When hexagonal Zr₃FeCo₂Ga₃ (P6̄2m, no. 189) is calculated with DFT (LDA) (remark: doubtful: it includes the strain energy of another functional's geometry), the energy of mixing from ZrCoGa and ZrFeGa in the P-62m structure is 4.906 meV/atom.